Computed values

B2 cobalt aluminide(110) (12.0 Å thin film) was studied in GGA-PBE (remark: doubtful: it includes the strain energy of another functional's geometry), where its surface energy equals 2.09 J/m².
TcNi3 (space group Pm-3m) was studied in GGA-PBEsol, where its bulk modulus B equals 237 GPa.
An ultrathin sheet of ordered W0.5Mo0.5SSe (space group #6) (layer number N = 1) was studied in PET-OMAD-S+D3(BJ) (machine-learned potential), where its cleaving energy equals 0.88 J/m².
ordered SrHf0.5Ti0.5O3 (space group #99) was studied in SevenNet-l3i5 (machine-learned potential), where its isotropic shear modulus μ (Hill approximation) equals 79.50 GPa, its E_VRH equals 200.4 GPa, its elastic constant C11 equals 277.4 GPa, its elastic constant C12 equals 103.1 GPa, its elastic constant C13 equals 81.02 GPa and its elastic constant C33 equals 194.7 GPa.